Calculated properties

r2SCAN + Boltzmann transport run on MnP-type NiSi(010) surface with an annealed, randomly deposited O coverage of 7.9 nm⁻², averaged over 2 configurations, surface cell area 114 Å² (remark: this method missed its lab check on pure metals) finished: diffuseness 1 - p of electron scattering (share of drift momentum lost, 0 if specular) = 0.803, added resistivity times thickness per surface of a thick film (averaged over current directions) = 17.43 μΩ cm nm, added resistivity times thickness per surface of a thick film (current along [100]) = 14.09 μΩ cm nm, added resistivity times thickness per surface of a thick film (current along [001]) = 20.77 μΩ cm nm
PBEsol + Boltzmann transport run on L1_2-ordered Al3Lu(111) with a single H adatom per supercell, surface area per cell: 120 Å² (remark: the same calculation in r2SCAN missed its lab check on pure metals) finished: diffuseness 1 - p of electron scattering (share of drift momentum lost, 0 if specular) = 0.596, added resistivity times thickness per surface of a thick film = 12.63 μΩ cm nm, diffuse-scattering cross-section per defect = -3.2 Å², rise in resistivity times thickness over the clean surface's, scaled to one defect per nm² = -0.68 μΩ cm nm
PBEsol with spin–orbit coupling + Boltzmann transport run on thin melt-and-quench SiC overlayer on the (110) surface of CsCl-type IrAl, surface cell of 101 Å², layer of 43 atoms/nm², ensemble average over 2 samples (remark: the same calculation in r2SCAN missed its lab check on pure metals; a learned potential made the layer; a wider cell would probably scatter more) finished: diffuseness 1 - p of electron scattering (share of drift momentum lost, 0 if specular) = 0.352, added resistivity times thickness per surface of a thick film (averaged over current directions) = 15.25 μΩ cm nm, added resistivity times thickness per surface of a thick film (current along [001]) = 11.21 μΩ cm nm, added resistivity times thickness per surface of a thick film (current along [1-10]) = 19.17 μΩ cm nm
LAK + Boltzmann transport run on Al-terminated (100) surface of CsCl-type NiAl with one S adatom per supercell, surface area per cell: 131 Å² (remark: the same calculation in r2SCAN missed its lab check on pure metals) finished: diffuseness 1 - p of electron scattering (share of drift momentum lost, 0 if specular) = 0.186, added resistivity times thickness per surface of a thick film = 2.10 μΩ cm nm, diffuse-scattering cross-section per defect = 21.6 Å², rise in resistivity times thickness over the clean surface's, scaled to one defect per nm² = 2.44 μΩ cm nm
LAK + Boltzmann transport run on Al/Pd-terminated B20 PdAl(210) with a flat, clean surface, cut with its top layer 0.21 Å above the next (Al/Pd) layer, primitive surface cell (remark: the same calculation in r2SCAN missed its lab check on pure metals; leaves out conduction by topological surface states) finished: diffuseness 1 - p of electron scattering (share of drift momentum lost, 0 if specular) = 0.641, added resistivity times thickness per surface of a thick film (averaged over current directions) = 21.50 μΩ cm nm, added resistivity times thickness per surface of a thick film (current along [001]) = 18.25 μΩ cm nm, added resistivity times thickness per surface of a thick film (current along [1-20]) = 24.86 μΩ cm nm, diffuseness 1 - p of electron scattering (share of drift momentum lost, 0 if specular) (before relaxation) = 0.664, added resistivity times thickness per surface of a thick film (if it were fully diffuse) = 33.54 μΩ cm nm
PBEsol + Boltzmann transport run on Si-terminated CaF2-type CoSi2(100) with a single Cl atom adsorbed per surface supercell, surface area per cell: 113 Å² (remark: the same calculation in r2SCAN missed its lab check on pure metals; the bare face reconstructs in this cell) finished: diffuseness 1 - p of electron scattering (share of drift momentum lost, 0 if specular) = 0.664, added resistivity times thickness per surface of a thick film = 10.98 μΩ cm nm, diffuse-scattering cross-section per defect = 3.2 Å², rise in resistivity times thickness over the clean surface's, scaled to one defect per nm² = 0.53 μΩ cm nm
PBEsol + Boltzmann transport run on Al-terminated θ-CuAl2(100) with 7.8 O atoms per nm², deposited at random and annealed, slab cut with its surface layer 1.09 Å above the adjacent (Al) layer, cell cross section 115 Å², mean of 2 samples (remark: the same calculation in r2SCAN missed its lab check on pure metals; the bare face reconstructs in this cell) finished: diffuseness 1 - p of electron scattering (share of drift momentum lost, 0 if specular) = 0.822, added resistivity times thickness per surface of a thick film (averaged over current directions) = 11.62 μΩ cm nm, added resistivity times thickness per surface of a thick film (current along [001]) = 10.24 μΩ cm nm, added resistivity times thickness per surface of a thick film (current along [010]) = 13.00 μΩ cm nm
PBEsol + Boltzmann transport run on D513 Ni2Al3(11-20) with 8.1 O atoms per nm², deposited at random and annealed, mean of 2 samples, 135 Å² surface cell (remark: the same calculation in r2SCAN missed its lab check on pure metals) finished: diffuseness 1 - p of electron scattering (share of drift momentum lost, 0 if specular) = 0.810, added resistivity times thickness per surface of a thick film (averaged over current directions) = 22.51 μΩ cm nm, added resistivity times thickness per surface of a thick film (current along [0001]) = 26.03 μΩ cm nm, added resistivity times thickness per surface of a thick film (current along [1-100]) = 18.98 μΩ cm nm
r2SCAN + Boltzmann transport run on P21/m AuAl(010) under a thin melt-quenched Al2O3 layer, layer of 50 atoms per nm², mean of 2 samples, 160 Å² surface cell, cell with β = 92° (remark: this method missed its lab check on pure metals; a learned potential made the layer; a wider cell would probably scatter more) finished: diffuseness 1 - p of electron scattering (share of drift momentum lost, 0 if specular) = 0.698, added resistivity times thickness per surface of a thick film (averaged over current directions) = 14.28 μΩ cm nm, added resistivity times thickness per surface of a thick film (current along [100]) = 18.42 μΩ cm nm, added resistivity times thickness per surface of a thick film (current perpendicular to [100]) = 10.17 μΩ cm nm
LAK + Boltzmann transport run on D022 Al3Ti(112) with one adsorbed F atom per cell, surface area per cell: 110 Å² (remark: the same calculation in r2SCAN missed its lab check on pure metals) finished: diffuseness 1 - p of electron scattering (share of drift momentum lost, 0 if specular) = 0.830, added resistivity times thickness per surface of a thick film (averaged over current directions) = 20.98 μΩ cm nm, added resistivity times thickness per surface of a thick film (current along [11-1]) = 24.33 μΩ cm nm, added resistivity times thickness per surface of a thick film (current along [1-10]) = 17.60 μΩ cm nm, diffuse-scattering cross-section per defect = 15.4 Å², rise in resistivity times thickness over the clean surface's, scaled to one defect per nm² = 3.90 μΩ cm nm
PBEsol with spin–orbit coupling + Boltzmann transport run on CsCl-type IrAl(110) with 7.9 H atoms per nm², deposited at random and annealed, mean of 2 samples, 101 Å² surface cell (remark: the same calculation in r2SCAN missed its lab check on pure metals; a wider cell would probably scatter more) finished: diffuseness 1 - p of electron scattering (share of drift momentum lost, 0 if specular) = 0.381, added resistivity times thickness per surface of a thick film (averaged over current directions) = 16.52 μΩ cm nm, added resistivity times thickness per surface of a thick film (current along [001]) = 11.95 μΩ cm nm, added resistivity times thickness per surface of a thick film (current along [1-10]) = 20.96 μΩ cm nm
LAK + Boltzmann transport run on L12 Al3Zr(111) under a thin melt-quenched Al2O3 layer, surface cell of 116 Å², layer of 52 atoms/nm², ensemble average over 2 samples (remark: the same calculation in r2SCAN missed its lab check on pure metals; a learned potential made the layer; a wider cell would probably scatter more) finished: diffuseness 1 - p of electron scattering (share of drift momentum lost, 0 if specular) = 0.621, added resistivity times thickness per surface of a thick film = 10.92 μΩ cm nm
r2SCAN + Boltzmann transport run on Pnma Rh2Si(010) with one adsorbed H atom per cell, surface area per cell: 80 Å² (remark: this method missed its lab check on pure metals; a wider cell would probably scatter more) finished: diffuseness 1 - p of electron scattering (share of drift momentum lost, 0 if specular) = 0.540, added resistivity times thickness per surface of a thick film (averaged over current directions) = 12.69 μΩ cm nm, added resistivity times thickness per surface of a thick film (current along [100]) = 17.09 μΩ cm nm, added resistivity times thickness per surface of a thick film (current along [001]) = 8.28 μΩ cm nm, diffuse-scattering cross-section per defect = 7.9 Å², rise in resistivity times thickness over the clean surface's, scaled to one defect per nm² = 1.85 μΩ cm nm
r2SCAN + Boltzmann transport run on body-centered cubic Mo(100) covered by a thin melt-quenched TiN overlayer, surface cell of 159 Å², layer of 44 atoms/nm², ensemble average over 2 samples (remark: this method missed its lab check; a learned potential made the layer; the bare face reconstructs in this cell; so thin a layer can crystallize, which makes the result depend on the cell; a lower electronic state was found but not used) finished: diffuseness 1 - p of electron scattering (share of drift momentum lost, 0 if specular) = 0.711, added resistivity times thickness per surface of a thick film = 9.09 μΩ cm nm
PBEsol + Boltzmann transport run on C11b MoSi2(110) with a flat, clean surface, (1×1) slab (remark: the same calculation in r2SCAN missed its lab check on pure metals) finished: diffuseness 1 - p of electron scattering (share of drift momentum lost, 0 if specular) = 0.000, added resistivity times thickness per surface of a thick film (averaged over current directions) = 0.00 μΩ cm nm, added resistivity times thickness per surface of a thick film (current along [1-10]) = 0.00 μΩ cm nm, added resistivity times thickness per surface of a thick film (current along [001]) = 0.00 μΩ cm nm, diffuseness 1 - p of electron scattering (share of drift momentum lost, 0 if specular) (before relaxation) = 0.000, added resistivity times thickness per surface of a thick film (if it were fully diffuse) = 80.69 μΩ cm nm
r2SCAN + Boltzmann transport run on thin melt-and-quench TaN overlayer on the (110) surface of CsCl-type NiAl, surface cell of 93 Å², layer of 43 atoms/nm², ensemble average over 2 samples (remark: this method missed its lab check on pure metals; a learned potential made the layer) finished: diffuseness 1 - p of electron scattering (share of drift momentum lost, 0 if specular) = 1.022, added resistivity times thickness per surface of a thick film (averaged over current directions) = 14.14 μΩ cm nm, added resistivity times thickness per surface of a thick film (current along [001]) = 9.70 μΩ cm nm, added resistivity times thickness per surface of a thick film (current along [1-10]) = 18.61 μΩ cm nm
PBEsol + Boltzmann transport run on Mo-terminated A15 Mo3Al(100) with a flat, clean surface, primitive surface cell (remark: the same calculation in r2SCAN missed its lab check on pure metals) finished: diffuseness 1 - p of electron scattering (share of drift momentum lost, 0 if specular) = 0.038, added resistivity times thickness per surface of a thick film (averaged over current directions) = 1.34 μΩ cm nm, added resistivity times thickness per surface of a thick film (current along the less resistive of two perpendicular surface axes) = 0.96 μΩ cm nm, added resistivity times thickness per surface of a thick film (current along the more resistive of two perpendicular surface axes) = 1.72 μΩ cm nm, diffuseness 1 - p of electron scattering (share of drift momentum lost, 0 if specular) (before relaxation) = 0.038, added resistivity times thickness per surface of a thick film (if it were fully diffuse) = 35.11 μΩ cm nm
LAK + Boltzmann transport run on CsCl-type RhAl(110) roughened by a two-layer-high mound of about one monolayer of its own atoms, surface area per cell: 100 Å² (remark: the same calculation in r2SCAN missed its lab check on pure metals; a wider cell would probably scatter more) finished: diffuseness 1 - p of electron scattering (share of drift momentum lost, 0 if specular) = 0.385, added resistivity times thickness per surface of a thick film (averaged over current directions) = 11.28 μΩ cm nm, added resistivity times thickness per surface of a thick film (current along [001]) = 12.78 μΩ cm nm, added resistivity times thickness per surface of a thick film (current along [1-10]) = 9.95 μΩ cm nm
r2SCAN + Boltzmann transport run on C54 TiSi2(001) under a thin melt-quenched TaN layer, layer of 45 atoms per nm², mean of 2 samples, 157 Å² surface cell, with a the shortest axis and c the longest (remark: this method missed its lab check on pure metals; a learned potential made the layer; the bare face reconstructs in this cell) finished: diffuseness 1 - p of electron scattering (share of drift momentum lost, 0 if specular) = 0.814, added resistivity times thickness per surface of a thick film (averaged over current directions) = 13.37 μΩ cm nm, added resistivity times thickness per surface of a thick film (current along [100]) = 14.78 μΩ cm nm, added resistivity times thickness per surface of a thick film (current along [010]) = 11.95 μΩ cm nm
LAK + Boltzmann transport run on hcp Ru(11-20) roughened by a half-monolayer strip of its own atoms between two straight steps, step-step distance approx. 14.1 Å, in-plane cell area 120 Å² (remark: the same calculation in r2SCAN missed its lab check) finished: diffuseness 1 - p of electron scattering (share of drift momentum lost, 0 if specular) = 0.802, added resistivity times thickness per surface of a thick film (averaged over current directions) = 6.16 μΩ cm nm, added resistivity times thickness per surface of a thick film (current along [0001], parallel to the steps) = 3.04 μΩ cm nm, added resistivity times thickness per surface of a thick film (current along [1-100], across the steps) = 9.27 μΩ cm nm
LAK + Boltzmann transport run on fcc Cu(110) capped with a thin melt-quenched Ru layer, surface cell of 108 Å², layer of 30 atoms/nm², ensemble average over 2 samples (remark: the same calculation in r2SCAN missed its lab check; a learned potential made the layer; so thin a layer can crystallize, which makes the result depend on the cell) finished: diffuseness 1 - p of electron scattering (share of drift momentum lost, 0 if specular) = 0.815, added resistivity times thickness per surface of a thick film (averaged over current directions) = 10.74 μΩ cm nm, added resistivity times thickness per surface of a thick film (current along [1-10]) = 10.54 μΩ cm nm, added resistivity times thickness per surface of a thick film (current along [001]) = 10.95 μΩ cm nm
PBEsol + Boltzmann transport run on PtSi(010), MnP structure type, smooth bare surface, (1×1) slab (remark: the same calculation in r2SCAN missed its lab check on pure metals) finished: diffuseness 1 - p of electron scattering (share of drift momentum lost, 0 if specular) = 0.283, added resistivity times thickness per surface of a thick film (averaged over current directions) = 8.47 μΩ cm nm, added resistivity times thickness per surface of a thick film (current along [100]) = 10.78 μΩ cm nm, added resistivity times thickness per surface of a thick film (current along [001]) = 6.18 μΩ cm nm, diffuseness 1 - p of electron scattering (share of drift momentum lost, 0 if specular) (before relaxation) = 0.280, added resistivity times thickness per surface of a thick film (if it were fully diffuse) = 29.93 μΩ cm nm
r2SCAN + Boltzmann transport run on fcc Rh(100) under a thin melt-quenched Ru layer, layer of 28 atoms per nm², mean of 2 samples, 116 Å² surface cell (remark: this method missed its lab check; a learned potential made the layer; so thin a layer can crystallize, which makes the result depend on the cell) finished: diffuseness 1 - p of electron scattering (share of drift momentum lost, 0 if specular) = 0.471, added resistivity times thickness per surface of a thick film = 3.13 μΩ cm nm
PBEsol + Boltzmann transport run on thin melt-and-quench SiO2 overlayer on the (110) surface of CsCl-type NiAl, surface cell of 93 Å², layer of 39 atoms/nm², ensemble average over 2 samples (remark: the same calculation in r2SCAN missed its lab check on pure metals; a learned potential made the layer) finished: diffuseness 1 - p of electron scattering (share of drift momentum lost, 0 if specular) = 0.590, added resistivity times thickness per surface of a thick film (averaged over current directions) = 8.13 μΩ cm nm, added resistivity times thickness per surface of a thick film (current along [001]) = 6.39 μΩ cm nm, added resistivity times thickness per surface of a thick film (current along [1-10]) = 9.87 μΩ cm nm
r2SCAN + Boltzmann transport run on thin Al2O3 layer, melted and quenched, on top of an fcc-Ir(111) surface, surface cell of 102 Å², layer of 49 atoms/nm², ensemble average over 2 samples (remark: this method missed its lab check; a learned potential made the layer) finished: diffuseness 1 - p of electron scattering (share of drift momentum lost, 0 if specular) = 0.788, added resistivity times thickness per surface of a thick film = 4.62 μΩ cm nm
r2SCAN + Boltzmann transport run on bcc W(100) with an ordered adlayer of one O atom per primitive surface cell, (1×1) slab (remark: this method missed its lab check; the bare face reconstructs in a wider cell; the layer's order was imposed; the layer has no moiré or disorder to scatter from) finished: diffuseness 1 - p of electron scattering (share of drift momentum lost, 0 if specular) = 0.311, added resistivity times thickness per surface of a thick film = 6.05 μΩ cm nm
PBEsol + Boltzmann transport run on Pd/Si-terminated Fe2P-type Pd2Si(0001) with a flat, clean surface, cut with its top layer 1.75 Å above the next (Pd/Si) layer, termination variant 1, primitive surface cell (remark: the same calculation in r2SCAN missed its lab check on pure metals) finished: diffuseness 1 - p of electron scattering (share of drift momentum lost, 0 if specular) = 0.054, added resistivity times thickness per surface of a thick film = 2.82 μΩ cm nm, diffuseness 1 - p of electron scattering (share of drift momentum lost, 0 if specular) (before relaxation) = 0.089, added resistivity times thickness per surface of a thick film (if it were fully diffuse) = 51.79 μΩ cm nm
LAK + Boltzmann transport run on D513 Cu2Al3(11-20) with one adsorbed Cl atom per cell, surface area per cell: 142 Å² (remark: the same calculation in r2SCAN missed its lab check on pure metals; a wider cell would probably scatter more) finished: diffuseness 1 - p of electron scattering (share of drift momentum lost, 0 if specular) = 0.430, added resistivity times thickness per surface of a thick film (averaged over current directions) = 12.22 μΩ cm nm, added resistivity times thickness per surface of a thick film (current along [0001]) = 15.89 μΩ cm nm, added resistivity times thickness per surface of a thick film (current along [1-100]) = 8.49 μΩ cm nm, diffuse-scattering cross-section per defect = 15.1 Å², rise in resistivity times thickness over the clean surface's, scaled to one defect per nm² = 4.29 μΩ cm nm
PBEsol + Boltzmann transport run on CsCl-type RuAl(110) surface with an annealed, randomly deposited O coverage of 8.0 nm⁻², averaged over 2 configurations, surface cell area 101 Å² (remark: the same calculation in r2SCAN missed its lab check on pure metals) finished: diffuseness 1 - p of electron scattering (share of drift momentum lost, 0 if specular) = 0.762, added resistivity times thickness per surface of a thick film (averaged over current directions) = 8.28 μΩ cm nm, added resistivity times thickness per surface of a thick film (current along [001]) = 4.71 μΩ cm nm, added resistivity times thickness per surface of a thick film (current along [1-10]) = 11.86 μΩ cm nm
PBEsol + Boltzmann transport run on bcc Mo(211) roughened by 0.25 monolayer of its own atoms on random lattice sites, averaged over 2 configurations, surface cell area 146 Å² (remark: the same calculation in r2SCAN missed its lab check) finished: diffuseness 1 - p of electron scattering (share of drift momentum lost, 0 if specular) = 0.755, added resistivity times thickness per surface of a thick film (averaged over current directions) = 8.41 μΩ cm nm, added resistivity times thickness per surface of a thick film (current along [1-1-1]) = 7.49 μΩ cm nm, added resistivity times thickness per surface of a thick film (current along [01-1]) = 9.34 μΩ cm nm
LAK + Boltzmann transport run on fcc Rh(111) with an ordered adlayer of one O atom per primitive surface cell, primitive surface cell (remark: the same calculation in r2SCAN missed its lab check; the layer's order was imposed; the layer has no moiré or disorder to scatter from) finished: diffuseness 1 - p of electron scattering (share of drift momentum lost, 0 if specular) = 0.531, added resistivity times thickness per surface of a thick film = 2.75 μΩ cm nm
PBEsol + Boltzmann transport run on fluorite PtAl2(110) with a flat, clean surface, primitive surface cell (remark: the same calculation in r2SCAN missed its lab check on pure metals) finished: diffuseness 1 - p of electron scattering (share of drift momentum lost, 0 if specular) = 0.352, added resistivity times thickness per surface of a thick film (averaged over current directions) = 5.10 μΩ cm nm, added resistivity times thickness per surface of a thick film (current along [1-10]) = 4.01 μΩ cm nm, added resistivity times thickness per surface of a thick film (current along [001]) = 6.19 μΩ cm nm, diffuseness 1 - p of electron scattering (share of drift momentum lost, 0 if specular) (before relaxation) = 0.271, added resistivity times thickness per surface of a thick film (if it were fully diffuse) = 14.49 μΩ cm nm